Calculated properties

gas-phase oxygen transfer Ir(Me-amd)(CO)2 + N2O → IrO(Me-amd)(CO)2 + N2, Me-amd: N,N'-dimethylacetamidinate by ωB97X-D3(BJ) => new Ir–O bond length in the first product 1.79 Å, MBO(Ir–O) for the new bond in the first product 1.59, Hirshfeld stockholder charge on the first product's iridium atom 0.28 e
transition state of the gas-phase protolysis Ir(acac)(cod) + H2O2 → Ir(OOH)(cod) + Hacac, singlet path; Hacac: acetylacetone (enol), acac: acetylacetonate, cod: 1,5-cyclooctadiene by ωB97X-D3(BJ) => bond-breaking Ir···O distance 2.08 Å, Ir-O Mayer bond order (breaking bond) 0.50, bond-breaking H···O distance 1.01 Å, H-O Mayer bond order (breaking bond) 0.84, forming Ir–O bond length 2.24 Å, MBO of the forming Ir–O bond 0.29
gas-phase protolysis Ir(acac)(CO)2 + CH3CH(CH3)OH → Ir(CH3CH(CH3)O)(CO)2 + Hacac, Hacac: acetylacetone (enol), acac: acetylacetonate by ωB97X-D3(BJ) => distance between the Ir and O atoms of the reacting bond in the first reactant 2.04 Å, MBO of the reacting Ir–O bond in reactant 1 0.94, first reactant's Hirshfeld charge on iridium 0.09 e, bond distance d(H–O) (reactant 2, reacting bond) 0.96 Å, H-O Mayer BO (reacting bond, reactant 2) 0.98